First-principles data

Q: What does MACE-MPA-0 (machine-learned potential) give for the lanthanum iron zinc carbide La₂FeZnC [P4/mmm]?
A: The E_form is -0.25 eV atom⁻¹.

Task: estimate the SOGGA result for the calcium magnesium tungsten oxide CaMgW₂O₈ [I-4].
Answer: E_form -2.46 eV atom⁻¹

Task: estimate the MACE-MPA-0 (machine-learned potential) result for the Zr-Nb-Sn compound ZrNbSn [I4/mmm].
Answer: E_form -0.41 eV atom⁻¹

Q: What does PET-OMAD-S (machine-learned potential) give for the Pt-Ag-Zn compound Pt₅AgZn₆ [Cmmm]?
A: The E_form is -0.49 eV atom⁻¹.

Q: What does GGA-PBEsol give for Pt₄NiPd₃Au₄Ga₄ [I4mm]?
A: The E_form is -0.38 eV atom⁻¹.

Q: What does GGA-PBEsol give for the niobium molybdenum arsenide NbMo₃As₆ [Cm]?
A: The E_form is -0.37 eV atom⁻¹.

Task: estimate the GGA-PBEsol result for the manganese silver selenide MnAg₃Se₄ [I-42m].
Answer: E_form -0.07 eV atom⁻¹

Q: What does r2SCAN+rVV10 give for the Mg-Pd-Sn compound Mg₈Pd₂Sn₃ [Cmmm] (remark: doubtful: it includes the strain energy of another functional's geometry)?
A: The E_form is -0.28 eV atom⁻¹.